Relaxed structures from a DFT study of CH3 adsorbed on Ru/Si-terminated CsCl-type RuSi(110) precovered with 6.2 CO per nm²

They can include metastable forms and reference structures, such as a clean host or a free molecule. Learned potentials proposed many of the starting structures, and made any amorphous part.

A slab (C7H3O6Ru32Si32), relaxed in rev-vdW-DF2 with the first 32 atoms held:
80
Lattice="10.1525 0 0 -3.3842 9.5719 0 0 0 22.5" pbc="T T F"
Ru 0.846 1.196 6
Si 3.384 1.196 6
Ru 5.922 1.196 6
Si 8.46 1.196 6
Si 0 3.59 6
Ru 2.538 3.59 6
Si 5.076 3.59 6
Ru 7.614 3.59 6
Ru -0.846 5.982 6
Si 1.692 5.982 6
Ru 4.23 5.982 6
Si 6.768 5.982 6
Si -1.692 8.375 6
Ru 0.846 8.375 6
Si 3.384 8.375 6
Ru 5.922 8.375 6
Si 0 0 8.072
Ru 2.538 0 8.072
Si 5.076 0 8.072
Ru 7.614 0 8.072
Ru -0.846 2.393 8.072
Si 1.692 2.393 8.072
Ru 4.23 2.393 8.072
Si 6.768 2.393 8.072
Si -1.692 4.786 8.072
Ru 0.846 4.786 8.072
Si 3.384 4.786 8.072
Ru 5.922 4.786 8.072
Ru -2.538 7.179 8.072
Si 0 7.179 8.072
Ru 2.538 7.179 8.072
Si 5.076 7.179 8.072
Ru 0.866 1.225 10.031
Si 3.373 1.17 10.142
Si -0.021 3.571 10.142
Ru 7.555 3.641 10.13
Ru 0.914 8.337 10.13
Ru 5.907 8.353 10.096
Ru 5.934 1.201 10.18
Si 8.519 1.186 10.172
Ru 2.542 3.595 10.175
Si 5.071 3.597 10.161
Ru -0.846 5.995 10.18
Si 1.701 5.98 10.161
Ru 4.231 5.983 10.192
Si 6.776 6.01 10.17
Si -1.721 8.428 10.172
Si 3.408 8.392 10.17
Ru 2.531 0.009 12.083
Ru -0.836 2.389 12.083
Si 1.63 2.306 12.182
Si 6.784 2.427 12.193
Si 8.457 4.734 12.202
Si 3.374 4.771 12.182
Si 0.027 7.205 12.193
Si 5.134 7.261 12.197
Si 1.644 9.551 12.202
Ru 7.707 0.027 12.338
Ru 4.229 2.37 12.325
Ru 0.826 4.776 12.325
Ru 5.941 4.812 12.341
Ru 2.556 7.205 12.341
Ru -2.543 7.275 12.338
Si 0.053 0.076 13.089
C 7.376 0.32 14.177
C 4.036 2.248 14.206
C 0.774 4.555 14.206
C 5.802 4.879 14.237
C -2.157 7.061 14.177
C 2.669 7.094 14.236
C 0.245 0.345 14.963
H 1.308 0.306 15.248
H -0.15 1.333 15.248
O 7.162 0.507 15.298
O 3.901 2.15 15.349
O 0.726 4.396 15.35
O -1.911 6.921 15.298
O 5.71 4.922 15.387
O 2.743 7.02 15.386
H 6.474 9.15 15.54

A slab (C7H3O6Ru32Si32), relaxed in rev-vdW-DF2 with the first 32 atoms held:
80
Lattice="10.1525 0 0 -3.3842 9.5719 0 0 0 22.5" pbc="T T F"
Ru 0.846 1.196 6
Si 3.384 1.196 6
Ru 5.922 1.196 6
Si 8.46 1.196 6
Si 0 3.59 6
Ru 2.538 3.59 6
Si 5.076 3.59 6
Ru 7.614 3.59 6
Ru -0.846 5.982 6
Si 1.692 5.982 6
Ru 4.23 5.982 6
Si 6.768 5.982 6
Si -1.692 8.375 6
Ru 0.846 8.375 6
Si 3.384 8.375 6
Ru 5.922 8.375 6
Si 0 0 8.072
Ru 2.538 0 8.072
Si 5.076 0 8.072
Ru 7.614 0 8.072
Ru -0.846 2.393 8.072
Si 1.692 2.393 8.072
Ru 4.23 2.393 8.072
Si 6.768 2.393 8.072
Si -1.692 4.786 8.072
Ru 0.846 4.786 8.072
Si 3.384 4.786 8.072
Ru 5.922 4.786 8.072
Ru -2.538 7.179 8.072
Si 0 7.179 8.072
Ru 2.538 7.179 8.072
Si 5.076 7.179 8.072
Ru 0.778 1.198 10.06
Si 3.336 1.231 10.149
Ru 5.974 1.156 10.119
Ru 2.514 3.653 10.059
Ru 0.901 8.341 10.118
Si 8.464 1.202 10.163
Si 0.042 3.56 10.201
Si 5.048 3.552 10.165
Ru 7.607 3.59 10.184
Ru -0.848 5.988 10.185
Si 1.688 5.977 10.164
Ru 4.247 5.974 10.183
Si 6.769 5.982 10.166
Si -1.666 8.415 10.164
Si 3.388 8.373 10.164
Ru 5.936 8.362 10.183
Ru 2.543 0.083 12.081
Ru 4.156 2.36 12.082
Si 0.102 0.079 12.187
Si 6.652 2.346 12.19
Si 3.344 4.662 12.187
Si 8.433 4.805 12.168
Si 5.101 7.162 12.172
Si 0.005 7.307 12.19
Si 5.057 0.013 12.31
Ru 7.611 0.014 12.304
Ru -0.793 2.378 12.316
Ru 0.88 4.739 12.315
Ru 2.521 7.178 12.303
Ru 5.907 4.753 12.359
Ru -2.51 7.203 12.359
Si 1.728 2.366 13.147
C 0.502 5.081 14.146
C 8.925 2.615 14.15
C 5.773 4.672 14.245
C 2.736 6.997 14.188
C -2.485 7.359 14.245
C 4.456 9.448 14.19
C 1.889 2.247 15.037
H 1.8 1.186 15.322
H 2.905 2.571 15.313
O 8.653 2.766 15.263
O 0.264 5.296 15.256
O 2.873 6.869 15.327
O 4.612 9.365 15.331
O 5.679 4.61 15.395
O -2.463 7.47 15.395
H 1.162 2.83 15.616

A slab (C7H3O6Ru32Si32), relaxed in rev-vdW-DF2 with the first 32 atoms held:
80
Lattice="10.1525 0 0 -3.3842 9.5719 0 0 0 22.5" pbc="T T F"
Ru 0.846 1.196 6
Si 3.384 1.196 6
Ru 5.922 1.196 6
Si 8.46 1.196 6
Si 0 3.59 6
Ru 2.538 3.59 6
Si 5.076 3.59 6
Ru 7.614 3.59 6
Ru -0.846 5.982 6
Si 1.692 5.982 6
Ru 4.23 5.982 6
Si 6.768 5.982 6
Si -1.692 8.375 6
Ru 0.846 8.375 6
Si 3.384 8.375 6
Ru 5.922 8.375 6
Si 0 0 8.072
Ru 2.538 0 8.072
Si 5.076 0 8.072
Ru 7.614 0 8.072
Ru -0.846 2.393 8.072
Si 1.692 2.393 8.072
Ru 4.23 2.393 8.072
Si 6.768 2.393 8.072
Si -1.692 4.786 8.072
Ru 0.846 4.786 8.072
Si 3.384 4.786 8.072
Ru 5.922 4.786 8.072
Ru -2.538 7.179 8.072
Si 0 7.179 8.072
Ru 2.538 7.179 8.072
Si 5.076 7.179 8.072
Ru 5.934 1.19 10.133
Ru 7.69 3.533 10.135
Ru 4.182 6.013 10.119
Si 6.752 5.965 10.136
Ru 0.878 1.175 10.169
Si 3.399 1.215 10.187
Si 8.466 1.188 10.158
Si 0.005 3.579 10.157
Ru 2.5 3.615 10.15
Si 5.085 3.608 10.162
Ru -0.872 5.992 10.167
Si 1.685 5.984 10.159
Si -1.691 8.374 10.157
Ru 0.844 8.375 10.18
Si 3.377 8.376 10.156
Ru 5.915 8.377 10.175
Ru 5.982 4.78 12.066
Si 0.036 0.001 12.203
Si 5.082 0.074 12.199
Si 1.723 2.383 12.2
Si 6.732 2.398 12.228
Ru 4.224 2.465 12.205
Si 3.435 4.797 12.228
Si 8.434 4.78 12.217
Si 5.061 7.111 12.206
Si -0.036 7.168 12.197
Ru 7.549 0.028 12.3
Ru -0.783 2.328 12.317
Ru 0.776 4.817 12.31
Ru 2.576 7.135 12.309
Ru 7.545 7.21 12.34
Ru -0.788 9.538 12.348
C 2.523 0.022 14.243
C 9.174 2.46 14.209
C 0.999 4.678 14.193
C 7.546 6.973 14.219
C 2.289 7.348 14.184
C 4.423 9.399 14.174
C 4.457 2.547 14.404
H 5.056 3.415 14.703
H 4.938 1.636 14.783
H 3.457 2.64 14.844
O 1.151 4.584 15.334
O 2.094 7.493 15.312
O 4.594 9.259 15.308
O 2.466 0.04 15.396
O 9.045 2.543 15.353
O 7.526 6.813 15.363

A slab (C7H3O6Ru32Si32), relaxed in rev-vdW-DF2 with the first 32 atoms held:
80
Lattice="10.1525 0 0 -3.3842 9.5719 0 0 0 22.5" pbc="T T F"
Ru 0.846 1.196 6
Si 3.384 1.196 6
Ru 5.922 1.196 6
Si 8.46 1.196 6
Si 0 3.59 6
Ru 2.538 3.59 6
Si 5.076 3.59 6
Ru 7.614 3.59 6
Ru -0.846 5.982 6
Si 1.692 5.982 6
Ru 4.23 5.982 6
Si 6.768 5.982 6
Si -1.692 8.375 6
Ru 0.846 8.375 6
Si 3.384 8.375 6
Ru 5.922 8.375 6
Si 0 0 8.072
Ru 2.538 0 8.072
Si 5.076 0 8.072
Ru 7.614 0 8.072
Ru -0.846 2.393 8.072
Si 1.692 2.393 8.072
Ru 4.23 2.393 8.072
Si 6.768 2.393 8.072
Si -1.692 4.786 8.072
Ru 0.846 4.786 8.072
Si 3.384 4.786 8.072
Ru 5.922 4.786 8.072
Ru -2.538 7.179 8.072
Si 0 7.179 8.072
Ru 2.538 7.179 8.072
Si 5.076 7.179 8.072
Ru 5.948 1.178 10.144
Si 0.018 3.609 10.143
Ru 2.569 3.567 10.101
Ru -0.926 6.039 10.14
Si 1.68 5.959 10.143
Ru 0.859 1.194 10.171
Si 3.4 1.208 10.19
Si 8.463 1.206 10.155
Si 5.071 3.571 10.19
Ru 7.633 3.584 10.164
Ru 4.237 5.971 10.171
Si 6.756 5.986 10.156
Si -1.7 8.385 10.156
Ru 0.857 8.36 10.164
Si 3.376 8.37 10.155
Ru 5.896 8.394 10.164
Ru 0.803 4.817 12.068
Si 10.132 0.008 12.194
Ru 4.234 2.389 12.23
Si 6.772 2.402 12.208
Si 1.736 2.461 12.218
Si 3.335 4.722 12.218
Si -1.674 4.793 12.225
Si -0.001 7.159 12.225
Si 5.061 7.195 12.194
Si 1.685 9.566 12.208
Ru 7.559 0.04 12.323
Ru -0.777 2.375 12.324
Ru 5.981 4.761 12.305
Ru 2.578 7.12 12.324
Ru 7.53 7.238 12.321
Ru -0.804 9.524 12.305
C 2.304 0.192 14.173
C -0.768 2.598 14.208
C 5.663 4.942 14.173
C 2.37 7.037 14.208
C -2.43 7.102 14.211
C 4.281 9.536 14.216
C 4.679 2.075 14.389
H 4.635 1.026 14.702
H 5.653 2.467 14.702
H 3.893 2.631 14.917
O 2.099 0.355 15.297
O 5.441 5.082 15.297
O -0.747 2.751 15.353
O -2.307 7.015 15.355
O 2.233 6.967 15.353
O 4.349 9.488 15.368

A slab (C7H3O6Ru32Si32), relaxed in rev-vdW-DF2 with the first 32 atoms held:
80
Lattice="10.1525 0 0 -3.3842 9.5719 0 0 0 22.5" pbc="T T F"
Ru 0.846 1.196 6
Si 3.384 1.196 6
Ru 5.922 1.196 6
Si 8.46 1.196 6
Si 0 3.59 6
Ru 2.538 3.59 6
Si 5.076 3.59 6
Ru 7.614 3.59 6
Ru -0.846 5.982 6
Si 1.692 5.982 6
Ru 4.23 5.982 6
Si 6.768 5.982 6
Si -1.692 8.375 6
Ru 0.846 8.375 6
Si 3.384 8.375 6
Ru 5.922 8.375 6
Si 0 0 8.072
Ru 2.538 0 8.072
Si 5.076 0 8.072
Ru 7.614 0 8.072
Ru -0.846 2.393 8.072
Si 1.692 2.393 8.072
Ru 4.23 2.393 8.072
Si 6.768 2.393 8.072
Si -1.692 4.786 8.072
Ru 0.846 4.786 8.072
Si 3.384 4.786 8.072
Ru 5.922 4.786 8.072
Ru -2.538 7.179 8.072
Si 0 7.179 8.072
Ru 2.538 7.179 8.072
Si 5.076 7.179 8.072
Ru -0.791 5.945 10.119
Si 6.789 6.005 10.141
Si -1.704 8.351 10.138
Ru 0.818 8.391 10.139
Ru 5.839 8.427 10.134
Ru 0.859 1.176 10.162
Si 3.381 1.194 10.155
Ru 5.899 1.212 10.167
Si 8.451 1.2 10.157
Si 0.006 3.581 10.156
Ru 2.535 3.594 10.178
Si 5.078 3.593 10.16
Ru 7.629 3.584 10.177
Si 1.707 5.991 10.187
Ru 4.271 5.96 10.152
Si 3.362 8.364 10.188
Ru 7.58 7.211 12.062
Si 1.692 2.355 12.193
Si 6.747 2.387 12.202
Si 3.422 4.835 12.215
Si -1.668 4.858 12.214
Si -0.016 7.151 12.219
Ru 2.544 7.163 12.216
Si 5.071 7.173 12.229
Si 6.768 9.542 12.216
Si 1.687 9.557 12.209
Ru 7.55 0.051 12.318
Ru -0.786 2.338 12.306
Ru 4.183 2.431 12.33
Ru 0.798 4.79 12.31
Ru 6.002 4.766 12.335
Ru -0.798 9.512 12.324
C 4.266 2.37 14.226
C 9.117 2.538 14.181
C 1.139 4.577 14.176
C 6.023 4.977 14.219
C -1.025 9.447 14.204
C 4.415 9.435 14.198
C 2.123 7.45 14.383
H 1.162 7.026 14.694
H 2.131 8.5 14.697
H 2.929 6.921 14.908
O 8.948 2.676 15.315
O 1.374 4.415 15.294
O 4.596 9.312 15.332
O -1.169 9.384 15.348
O 4.321 2.331 15.379
O 6.057 5.121 15.364

A slab (C6O6Ru32Si32), relaxed in rev-vdW-DF2 with the first 32 atoms held:
76
Lattice="10.1525 0 0 -3.3842 9.5719 0 0 0 22.5" pbc="T T F"
Ru 0.846 1.196 6
Si 3.384 1.196 6
Ru 5.922 1.196 6
Si 8.46 1.196 6
Si 0 3.59 6
Ru 2.538 3.59 6
Si 5.076 3.59 6
Ru 7.614 3.59 6
Ru -0.846 5.982 6
Si 1.692 5.982 6
Ru 4.23 5.982 6
Si 6.768 5.982 6
Si -1.692 8.375 6
Ru 0.846 8.375 6
Si 3.384 8.375 6
Ru 5.922 8.375 6
Si 0 0 8.072
Ru 2.538 0 8.072
Si 5.076 0 8.072
Ru 7.614 0 8.072
Ru -0.846 2.393 8.072
Si 1.692 2.393 8.072
Ru 4.23 2.393 8.072
Si 6.768 2.393 8.072
Si -1.692 4.786 8.072
Ru 0.846 4.786 8.072
Si 3.384 4.786 8.072
Ru 5.922 4.786 8.072
Ru -2.538 7.179 8.072
Si 0 7.179 8.072
Ru 2.538 7.179 8.072
Si 5.076 7.179 8.072
Ru 0.798 1.231 10.118
Si 3.384 1.196 10.133
Ru 5.97 1.162 10.118
Ru 2.466 3.643 10.135
Ru 0.918 8.322 10.135
Si 8.46 1.197 10.159
Si -0.008 3.593 10.167
Si 5.056 3.555 10.159
Ru 7.61 3.593 10.175
Ru -0.872 6.005 10.167
Si 1.692 5.982 10.157
Ru 4.257 5.96 10.167
Si 6.768 5.983 10.162
Si -1.672 8.41 10.159
Si 3.392 8.372 10.167
Ru 5.927 8.372 10.174
Ru 2.594 0.011 12.074
Ru 4.175 2.381 12.074
Si 0.076 0.043 12.196
Si 6.692 2.35 12.196
Si 3.388 4.74 12.2
Si -1.703 4.824 12.197
Si 5.088 7.141 12.196
Si -0.004 7.224 12.201
Si 5.059 0.046 12.316
Ru 7.578 0.028 12.303
Si 1.709 2.346 12.316
Ru -0.81 2.365 12.303
Ru 5.957 4.731 12.348
Ru 0.78 4.83 12.316
Ru 2.604 7.134 12.316
Ru 7.579 7.234 12.348
C 9.032 2.558 14.176
C 0.906 4.722 14.213
C 5.816 4.67 14.238
C 2.485 7.237 14.214
C -2.431 7.296 14.238
C 4.502 9.411 14.177
O 8.817 2.687 15.302
O 4.715 9.287 15.304
O 0.988 4.643 15.361
O 5.732 4.623 15.388
O -2.348 7.344 15.388
O 2.407 7.311 15.363
